Calculated properties

When Y3AgSiSe7 (space group P6_3) is calculated with r2SCAN shifted to the HSE06 gap, the calculated E_onset − Eg is 0.45 eV, the direct optical absorption onset E_onset at 10 μm⁻¹ is 3.32 eV, the 589 nm absorption coefficient due to k-conserving transitions is 0.00 per μm and the ideal PCE at 0.5 μm absorber thickness (direct transitions only) is 6.0 %.